Calculated properties

r2SCAN gives tetragonal CaRhIrAl$_2$ (space group No. 129) a d$_{NN}$(Rh–Al) of 2.43 Å, a d$_{NN}$(Ir–Al) of 2.49 Å and a d$_{NN}$(Ca–Rh) of 3.20 Å.
r2SCAN+rVV10 predicts that monoclinic Na$_2$MnThSe$_4$ (space group No. 10) has a d$_{NN}$(Mn–Se) of 2.79 Å, a d$_{NN}$(Th–Se) of 2.87 Å and a d$_{NN}$(Na–Se) of 2.96 Å.
r2SCAN gives tetragonal Mn$_2$AuGa (space group No. 123) a d$_{NN}$(Mn–Au) of 2.76 Å and a d$_{NN}$(Mn–Ga) of 2.76 Å.
r2SCAN predicts that orthorhombic Mg$_6$In$_5$Sn (space group No. 65) has a d$_{NN}$(Mg–In) of 3.15 Å and a d$_{NN}$(Mg–Sn) of 3.16 Å.
r2SCAN gives Pd5SnBi (space group P4/mmm) a d$_{NN}$(Pd–Bi) of 2.78 Å, a shortest Pd–Pd bond length of 2.82 Å and a d$_{NN}$(Pd–Sn) of 2.82 Å.
r2SCAN gives monoclinic Na$_2$Cu$_2$B$_{12}$O$_{21}$ (space group No. 15) a d$_{NN}$(B–O) of 1.35 Å, a d$_{NN}$(Cu–O) of 1.95 Å and a d$_{NN}$(Na–O) of 2.34 Å.
r2SCAN predicts that orthorhombic Hf$_2$ZrCoIr$_2$Al$_3$ (space group No. 38) has a d$_{NN}$(Co–Al) of 2.46 Å, a d$_{NN}$(Ir–Al) of 2.72 Å, a d$_{NN}$(Hf–Ir) of 2.75 Å and a d$_{NN}$(Zr–Ir) of 2.78 Å.
r2SCAN predicts that tetragonal NbPd$_7$ (space group No. 139) has a d$_{NN}$(Nb–Pd) of 2.73 Å and a shortest Pd–Pd bond length of 2.73 Å.